Simulation summary

PBEsol predicts that hexagonal Ag₃Zn₂Mg₃ in P-62m, #189 has a lowest optical phonon at the zone centre (negative if imaginary) of 68.18 cm⁻¹.

r²SCAN predicts that Ti2Te in P63/mmc has a lowest optical phonon at the zone centre (negative if imaginary) of 75.63 cm⁻¹.